Computed values

| Formula | Space group | Method | Remark | ΔEf [eV per atom] | expt. |
|---|---|---|---|---|---|
| C₆H₄F₄Br₂N₂ | P-1 | rVV10 | - | -0.52 | - |
| tin monoxide | Pmn2₁ | HSE06 | doubtful: it includes the strain energy of another functional's geometry | -1.16 | SnO (P4/nmm): formation enthalpy = -280.7 kJ/mol (298 K) |
| TaIrCuAl5 | P3m1 | LDA | doubtful: it includes the strain energy of another functional's geometry | -0.31 | - |
| Pd₅AuCd₂ | I4/mmm | HSE06 | doubtful: it includes the strain energy of another functional's geometry | -0.38 | - |
| AuAg2S2 | I4/mmm | SOGGA | doubtful: it includes the strain energy of another functional's geometry | 0.00 | - |
| PdIn₂SnO₆ | R3 | PBEsol | - | -1.25 | - |
| K5PtAgO2 | P4/mmm | revTPSS | - | -0.55 | - |
| PdNb₂O₆ | C2/m | HSE06 | - | -2.15 | - |